Computed values

With PET-OMat-S (machine-learned potential), we obtain for Pd3AlPb2I2 (Imm2) (remark: doubtful: it includes the strain energy of another functional's geometry) a formation energy from the elements of -0.3 eV/atom.
With PBE, we obtain for lead zirconium ruthenium oxide (Pb2ZrRuO6) (P4mm, No. 99) a formation energy from the elements of -1.7 eV/atom.
Calculations on strontium magnesium fluoride (SrMgF4) (P4/mmm, No. 123) with WC yield a formation energy from the elements of -3.6 eV/atom.
Calculations on zinc copper tin oxide (ZnCu2SnO5) (P3m1, No. 156) with rev-vdW-DF2 yield a formation energy from the elements of -1.1 eV/atom.
Calculations on VGe2Sb (R3m) with PBEsol yield a formation energy from the elements of 0.2 eV/atom.
Calculations on Al4NPSb2 (R3m, No. 160) with PBEsol yield a formation energy from the elements of -0.1 eV/atom.
Calculations on Ge2SbGaTe5 (P3m1, No. 156) with LDA yield a formation energy from the elements of -0.1 eV/atom.
With PBEsol, we obtain for lead strontium hafnium oxide (PbSrHf2O6) (Fm-3m, No. 225) a formation energy from the elements of -2.9 eV/atom.